- As substituting for Si at the coincidence interface of B20 CoSi(001) with Ti(0001), one solute atom per 1.15 nm², matched at 6:15 surface cells, rotated by 0°, Ti strained by 3.4% and -0.5%: RPBE (remark: not checked against measurements; an idealized interface, with no sites tried inside the Ti; the partner has distorted; a lower structure may exist; a lower, rearranged form isn't counted; the interface was relaxed in a higher electronic state) E$_{seg}$,min (from a substitutional site in bulk CoSi, negative if bound) -0.89 eV